Simulation summary

At the DD-PBE0 on HSE06 geometries level, F on O's site next to interstitial H in alpha-Al2O3 (space group R-3c) (charge -1, spin 1/2, about C1 symmetry) (remark: this charge is never the stable one) shows a total aluminum spin population of 0.52 electrons, a total fluorine spin population of 0.07 electrons, a total hydrogen spin population of 0.14 electrons and a total oxygen spin population of 0.26 electrons.